{"compound": "double perovskite Sr2GdRuO6", "system": "He_i", "method": "r2SCAN", "change of the cell's net moment with one He atom added [μB]": 0.00}
{"compound": "tetragonal LiTlMg2Zn4S8", "space_group": "P-42m", "method": "HSE06", "calculated band gap [eV]": 2.72}
{"compound": "BiAsSe3", "space_group": "P21/c", "method": "vdW-DF-cx", "calculated band gap [eV]": 0.57}
{"compound": "tetragonal Ag2MgGeTe4", "space_group": "I-42m", "system": "H_i", "method": "r2SCAN+rVV10, against HSE06's band edges", "formation energy of interstitial H⁺ at the valence-band top [eV]": 1.20}
{"compound": "monoclinic Ti6ON5", "space_group": "C2/m", "method": "r2SCAN", "formation energy [eV per atom]": -2.09}
{"compound": "RbTaW2Se6", "space_group": "P63/mcm", "method": "r2SCAN+rVV10", "shear modulus [GPa]": 24, "Young's modulus [GPa]": 61}
{"compound": "orthorhombic Cd2NbSbO7", "space_group": "Ima2", "method": "r2SCAN", "formation energy [eV per atom]": -1.95}
{"compound": "hexagonal NaBe6Sc4Si12O36", "space_group": "P6/m", "method": "r2SCAN", "calculated band gap [eV]": 0.00}
{"compound": "trigonal RbTaTeO6", "space_group": "P-31c", "method": "HSE06", "volume [Å³ per atom]": 17.1}
{"compound": "BaCaTi2O6", "space_group": "Pmc21", "method": "r2SCAN", "bulk modulus [GPa]": 125}
{"compound": "MgBe2(PO4)2", "space_group": "P21/c", "system": "(20-1) surface", "method": "r2SCAN", "ionization potential [eV]": 7.69}
{"compound": "cubic Sc3Co2Al", "space_group": "Fd-3m", "method": "r2SCAN", "formation energy [eV per atom]": -0.30}